Calculations on the reactant complex of the gas-phase reaction Ru(cyclo[CHCHCHCHN])(EtCp) + Si(NH2)4 → Ru(NHSi(NH2)3)(EtCp) + cyclo[CHCHCHCHNH] (singlet; second reactant: a molecular model of an amino group; surface modeled: silicon nitride) with ωB97X-D3(BJ) yield a Ru–N separation for the bond that undergoes scission in the reaction of 2.17 Å, a Ru-N Mayer bond order (bond broken by the reaction) of 0.42, a H–N separation for the bond that undergoes scission in the reaction of 1.01 Å, a H-N Mayer bond order (bond broken by the reaction) of 0.92, a Ru-N internuclear distance for the bond formed in going from reactants to products of 4.07 Å and a Ru-N Mayer bond order (bond formed by the reaction) of 0.00.